Calculated properties

At the PBEsol level, Rb3In2Sb2 [Immm] shows a G of 9 GPa and an E of 24 GPa.
According to r2SCAN+U, Gd3CuO6 [P-1] has a G of 59 GPa and an E of 155 GPa.
At the r2SCAN level, Zn2GeSe4 [I-42m] shows a G of 24 GPa and an E of 60 GPa.
At the r2SCAN level, Hf4Zr4N5 [Pmm2] shows a G of 92 GPa and an E of 240 GPa.
At the r2SCAN level, Sr2CaPd [Pnma] shows a G of 11 GPa and an E of 28 GPa.
At the r2SCAN level, Cu2HgSiTe2Se2 [C2] shows a G of 25 GPa and an E of 65 GPa.
According to r2SCAN+rVV10, ordered BeSe0.75S0.25 [P-4m2] has a G of 60 GPa and an E of 146 GPa.
According to PBEsol, La8Ge5Te [I-4] has a G of 28 GPa and an E of 72 GPa.
At the r2SCAN+rVV10 level, Ag2TeS [Cmc21] shows a G of 9 GPa and an E of 25 GPa.
According to r2SCAN, Y4Al2O9 (YAM) [P2_1/c] has a G of 70 GPa and an E of 181 GPa.
According to r2SCAN+rVV10, AgZn2AlTe4 [I-42m] has a G of 21 GPa and an E of 55 GPa.
According to r2SCAN+D4, Sc2GeI2 [R-3m] has a G of 17 GPa and an E of 42 GPa.